[MS-PBEl] barium magnesium fluoride (Cmc21), Cu-on-Mg substitution (Cu_Mg), 1 in 4 (remark: doubtful: it includes the strain energy of another functional's geometry): substitutional energy = 5.87 eV
[LDA] Pd5SnP (P4/mmm), Ge-on-Sn substitution (Ge_Sn), 1 in 4 (remark: doubtful: it includes the strain energy of another functional's geometry): substitutional energy = 0.66 eV
[HSE06] ordered ZnS0.25Se0.75 (P-4m2), Al-on-Zn substitution (Al_Zn) (next to 4 Se), 1 in 16 (remark: doubtful: it includes the strain energy of another functional's geometry): substitutional energy = 1.52 eV
[SCAN+rVV10] HfWSi (Pnma), As-on-Si substitution (As_Si), 1 in 8 (remark: doubtful: it includes the strain energy of another functional's geometry): substitutional energy = 0.36 eV
[r2SCAN] purple plague (AuAl2), Zr-on-Al substitution (Zr_Al), 1 in 32 (remark: doubtful): substitutional energy = 0.42 eV
[BLYP] CaTiN2 (Pmmn), Se-on-N substitution (Se_N) (6-fold site), 1 in 16 (remark: doubtful: it includes the strain energy of another functional's geometry): substitutional energy = 0.89 eV
[BLYP] rhombohedral LaGaO3 (R-3c), Sr substituting for La, 1 in 8 (remark: doubtful: it includes the strain energy of another functional's geometry): substitutional energy = 3.18 eV
[PBEsol] Zr6AuGa (Pm-3), Si-on-Ga substitution (Si_Ga), 1 in 4: substitutional energy = -0.43 eV
[MS-PBEl] calcium stannate (R-3), Ir-on-Ca substitution (Ir_Ca), 1 in 8 (remark: doubtful: it includes the strain energy of another functional's geometry): substitutional energy = 9.23 eV
[PET-MAD-S 1.6 (machine-learned potential)] tetragonal platinum(II) sulfide, Sc-on-Pt substitution (Sc_Pt), 1 in 16: substitutional energy = -3.13 eV
[PET-OMat-S (machine-learned potential)] beta-zinc diphosphide, Ag-on-Zn substitution (Ag_Zn) (site 2 of 2), 1 in 16: substitutional energy = 0.92 eV
[PBEsol] Ag2ZnSiS4 (Pc), Hg substituting for Zn, 1 in 4: substitutional energy = 1.31 eV
[HSE06] LaIrAl2 (R3m), Ni-on-Al substitution (Ni_Al) (site 2 of 2), 1 in 16: substitutional energy = 0.55 eV
[HSE06] TaRhCo4 (F-43m), Sc substituting for Ta, 1 in 4 (remark: doubtful: the cells may be in different spin or electronic states, so their differences needn't come from the stated change): substitutional energy = -1.02 eV
[PET-OMat-S (machine-learned potential)] CdZn5S4Te2 (P3m1), Bi substituting for Te (site 1 of 2), 1 in 8: substitutional energy = 1.78 eV
[rVV10] Sb2Se2Te (R3m), Si-on-Se substitution (Si_Se) (6-fold site), 1 in 14: substitutional energy = 2.29 eV